First-principles data

r²SCAN gives V on Ir's site at the antiphase boundary on (110) in IrAl [Pm-3m] (with a shift of 1/2[1-11], after sliding sideways from the ideal structure) a magnetic moment of V (on the site nearest the fault plane) of 2.24 μB and a magnetic moment of V (far from the fault) of 2.23 μB.